DFT results

the reaction Si(CH3)(OH)* → SiCH3* + OH* on Mo(110) | RPBE//rev-vdW-DF2 | activation barrier relative to the adsorbed reactant: 0.19 eV
CH2NH(ads) → CH2(ads) + NH(ads) on Ru(0001) | optB88-vdW//rev-vdW-DF2 (remark: the same calculation in rev-vdW-DF2 missed its lab check) | activation barrier relative to the adsorbed reactant: 1.15 eV | transition-state energy referenced to the vapor-phase reactant: -0.71 eV